Calculated properties

At the r²SCAN level, NiAuZn6 in P4/mmm shows a Ni-3d N(EF) per eV per Ni atom of 0.38, an Au-5d N(EF) per eV per Au atom of 0.045 and a Zn-3d N(EF) per eV per Zn atom of 0.005. According to r2SCAN+rVV10, KNa2At3 in I4/mmm, No. 139 has a Na NQCC (absolute value) of 0.446 MHz and a highest pure quadrupole resonance frequency of sodium of 0.223 MHz.